DFT results

Task: estimate the DFT-HSE06 result for a MgZrN2(11-20) slab (R-3m) (8.0 Å film).
Answer: calculated band gap 1.8 eV

Task: estimate the DFT-PBEsol result for La3AgAu3Sn4 (Cm).
Answer: E_f -0.8 eV atom⁻¹

Q: What does HSE06@PBE give for an AlInN2(11-20) slab (R3m) (8.2 Å film)?
A: The ionisation energy is 6.0 eV.

Task: estimate the SevenNet-l3i5 (machine-learned potential) result for a Br dopant on a Se site (site 1 of 3) in Mg4TeSe3 (R3m) (under -3% of biaxial strain in the (0001) plane (on the ordered crystal's own axes), 1 in 12).
Answer: substitutional energy 0.2 eV

Q: What does DFT (LDA) give for a thin (001)-oriented layer of ScS (about 8 Å thick, with Sn for the outermost Sc)?
A: The DOS near EF (about ±0.2 eV) is 0.426 states/eV per atom.

Q: What does GW (G0W0@PBEsol) give for Na3LiF4 (Pm-3m)?
A: The calculated band gap is 11.0 eV.

Task: estimate the HSE06@PBE result for an InAlPAs(0 1 0) slab (Cc) (8.2 Å film).
Answer: electron affinity χ 3.8 eV

Task: estimate the DFT-HSE06 result for a neutral missing Zn atom in gahnite (ZnAl2O4) (28-atom cell).
Answer: calculated largest eigenvalue gap in the neighborhood of the Fermi level 3.794 eV, calculated occupied-unoccupied gap 1.063 eV, M_tot per cell 2 Bohr magnetons and largest single-site spin moment (m_max) 0.422 Bohr magnetons

Task: estimate the DFT-r2SCAN result for a neutral missing C atom in Nb3CN2 (Amm2) (30-atom cell, from the pure elements).
Answer: energy of formation 1.7 eV

Task: estimate the DFT-PBE result for InAlO3 (R32).
Answer: calculated largest eigenvalue gap in the neighborhood of the Fermi level 2.317 eV and calculated occupied-unoccupied gap 2.317 eV

Task: estimate the HSE06@PBE result for a Zn3SSe2(11-20) slab (P3m1) (6.0 Å film).
Answer: calculated Eg^dir 3.052 eV

Task: estimate the HSE03 result for Bi5SbTe6 (P3m1) (remark: doubtful: the step to a band edge, which was taken from another method's bands, may not hold here).
Answer: calculated occupied-unoccupied gap 0.127 eV